First-principles data

| Crystal | Case | Theory | Remark | Fermi contact term a_iso for ⁶⁷Zn [MHz] | ⁶⁷Zn hyperfine coupling A_xx (smallest-magnitude principal value) [MHz] | Zinc-67 principal hyperfine parameter A of intermediate magnitude [MHz] | Principal value of A(⁶⁷Zn) with the largest magnitude [MHz] |
|---|---|---|---|---|---|---|---|
| amorphous Ga-Zn oxide (Ga:Zn = 1:5) | Zn atom (neighbours O at 1.95, 1.97 and 1.98 Å; H at 1.68 Å; nearest metal Zn at 2.96 Å; 1.68 Å from the defect) at an O vacancy holding one H (charge 0; as H on metal; the missing O was bonded to 4 Zn; nearest metals Zn at 2.0 Å, Zn at 2.0 Å, Zn at 2.1 Å, Zn at 2.3 Å and Zn at 3.5 Å) | LAK on r²SCAN geometries | not checked against measurements; a learned potential made the glass; it may ionize in a larger cell; the isotropic part lacks core polarization; this form is never the stable one in HSE06 | 28.3 | 26.4 | 26.6 | 32.0 |
| amorphous Ga-Zn-O with Ga:Zn = 1:2 | Zn atom (neighbours O at 1.92, 1.95 and 2.04 Å; nearest metal Zn at 2.66 Å; 1.81 Å from the defect) with the most spin in its sphere at an O vacancy holding one H (charge 0; as H on metal; the missing O was bonded to 4 Zn; nearest metals Zn at 1.5 Å, Zn at 1.6 Å, Zn at 1.8 Å, Zn at 2.4 Å and Zn at 3.5 Å) | LAK on r²SCAN geometries | not checked against measurements; a learned potential made the glass; the isotropic part lacks core polarization; this form is never the stable one in HSE06 | 378 | 364 | 368 | 403 |
| amorphous In-Ga-Zn oxide (In:Ga:Zn = 1:1:4) | Zn atom (neighbours O at 1.91, 1.92, 2.06 and 2.06 Å; nearest metal Ga at 2.86 Å; 6.32 Å from the defect) at an O vacancy holding one H (charge 0; as H on metal; the missing O was bonded to 2 Ga and 2 Zn; nearest metals Ga at 1.8 Å, Zn at 1.8 Å, Zn at 2.5 Å, Ga at 2.6 Å and Zn at 3.3 Å) | r2SCAN | not checked against measurements; a learned potential made the glass; it may ionize in a larger cell; the isotropic part lacks core polarization; this form is never the stable one in HSE06 | 16.1 | 15.5 | 15.7 | 16.9 |
| amorphous In-Zn-O with In:Zn = 1:2 | Zn atom (neighbours O at 1.92, 1.94 and 1.97 Å; nearest metal Zn at 2.75 Å; 1.89 Å from the defect) at an O vacancy with one H 2.7 Å away (charge 0; as H on metal; the missing O was bonded to 1 In and 3 Zn; the metals nearest to the vacant site are Zn at 1.8 Å, Zn at 1.9 Å, Zn at 1.9 Å, In at 2.6 Å and In at 2.9 Å) | HSE06 on r²SCAN geometries | not checked against measurements; a learned potential made the glass; it may ionize in a larger cell; the isotropic part lacks core polarization; this form is never the stable one in HSE06 | 127 | 117 | 119 | 146 |